Computed values

Task: estimate the r²SCAN result for Cu3InTe4 [P3m1].
Answer: density 6.10 g/cm³, energy above competing phases 102 meV/atom, cohesive energy 3.02 eV/atom and states at Fermi level 0.26 per eV per atom